Compound & Symmetry & Case & Functional & Remark & Result & measured \\
\hline
NbBe2C2 & P63/mmc & spin-orbit: if heavy & anisotropic Eliashberg theory in r²SCAN & - & anisotropic Eliashberg Tc (r2SCAN, with any spin-orbit correction) 27.8 K & - \\
(100)-oriented HfSn2Se4 surface & Pbam, #55 & - & r²SCAN+rVV10 & - & specific surface energy 0.21 J/m2 & - \\
ScTe2 & Immm & - & r²SCAN & - & calculated bandgap 0.00 eV & - \\
defect chalcopyrite zinc gallium telluride & - & - & HSE06 & - & calculated bandgap 1.80 eV & band gap 1.35 eV (defect chalcopyrite, 298 K) \\
LiCu5V2S8 & P-42m, #111 & temperature: 300 & HSE06 & - & phonon thermal conductivity in the direction of highest conductivity at 300 K from HSE06 Boltzmann transport calculations 7.15 W/m·K; κL,avg (300 K, isotopically pure, BTE, HSE06) 5.95 W/m·K; fraction of the scattering of heat-carrying phonons arising from four-phonon (4ph) processes in an HSE06 Boltzmann transport calculation at 300 K 16.3 %; mean free path above which phonons carry half of the heat at 300 K (Boltzmann transport, HSE06) 134.0 nm; aa component of the lattice thermal conductivity tensor at 300 K (phonon Boltzmann equation, DFT-HSE06) 7.15 W/m·K; κ_lat along the b axis at 300 K from the phonon Boltzmann equation in HSE06 7.15 W/m·K & - \\
beta-silver orthovanadate & - & - & r²SCAN & - & calculated density 5.99 g/cm³; energy relative to the most stable decomposition products 38 meV atom⁻¹ & - \\
ordered CdTe0.25Se0.75 & Pmm2, #25 & - & strained cells' stresses (r²SCAN+rVV10) & - & longitudinal modulus used as AMSET input 70 GPa & - \\
La3NiIr2P3 & I41md, #109 & gap: HSE06, wavelength: 248, period: 100, width: 30, height: 150 & r²SCAN, with independent particles & - & n (film, λ = 248 nm) 2.40; film extinction coefficient at 248 nm 1.77 & - \\
Cs2SmReN4 & Pmn21, #31 & temperature: 300 & Boltzmann equation in r²SCAN & - & lattice thermal conductivity (κxx + κyy + κzz)/3 at 300 K in r2SCAN 0.73 W/m·K; κ_lat along the lowest-conductivity axis (T = 300 K, BTE, r²SCAN) 0.67 W/m·K; lattice thermal conductivity anisotropy ratio κ_max/κ_min at 300 K (BTE, r2SCAN) 1.20; average phonon broadening relative to mode frequency at 300 K from the BTE with the r2SCAN functional 5.46 %; coherence fraction κC/(κP + κC) at 300 K from r2SCAN BTE calculations 39.79 % & - \\
PtS (platinum(II) sulfide) & P42/m, #84 & temperature: 300 & Boltzmann equation in PET-MAD, on a structure that the potential relaxed and DFT didn't & - & relative coherence contribution to the lattice thermal conductivity at 300 K (BTE, machine-learned potential) 0.32 %; four-phonon scattering rate normalized to the total rate for heat-carrying phonons at 300 K (BTE with MLP force constants) 12.1 %; Λ at κ_cum/κL = 0.5 (MLP-based phonon BTE, 300 K) 160.6 nm; lattice thermal conductivity along the a axis at 300 K from the Boltzmann transport equation with a machine learning interatomic potential 36.06 W/m·K; lattice thermal conductivity κb at 300 K from BTE calculations with an ML potential 36.06 W/m·K; c-axis lattice thermal conductivity at 300 K from the Boltzmann transport equation with a machine-learned potential 30.94 W/m·K & - \\
GaP (gallium phosphide) & P42/mnm, #136 & temperature: 300, bands: hse06, doping: 19 & Boltzmann transport at a constant relaxation time (r²SCAN's bands fitted to HSE06's, without spin-orbit coupling) & - & p-type Seebeck coefficient S (10¹⁹ cm⁻³, 300 K, CRTA) 308 uV/K; conductivity mass of holes (p = 10¹⁹ cm⁻³, T = 300 K) 0.57 m₀; Nv*K* for 10¹⁹ holes/cm³ at T = 300 K 2.6; power factor S²σ at optimal hole doping at 300 K for a relaxation time of 10 fs 7.8 μW/(cm K²); maximum p-type power factor along the best axis at 300 K (τ = 10 fs) 9.0 μW/(cm K²); p-type power factor anisotropy at 300 K (best-axis peak over worst-axis value at the same doping) 1.6 & - \\
(221)-oriented Ag3In8Ga surface & C2, #5 & - & r²SCAN & - & specific surface energy 0.61 J/m2 & - \\
Be4B6O12S & I-43m & - & r²SCAN & - & total magnetic moment per atom 0.00 Bohr magnetons per atom & - \\
SmNi2Si2 & I4/mmm, #139 & - & r²SCAN & 4f moments left out & total magnetic moment per atom 0.00 Bohr magnetons per atom & - \\
LiMgAu2Sn2 & P-4m2, #115 & - & PBEsol & - & E_f -0.44 eV atom⁻¹ & - \\
HfGe4S6 & P-1 & - & r²SCAN+rVV10 & - & total magnetic moment per atom 0.00 Bohr magnetons per atom & - \\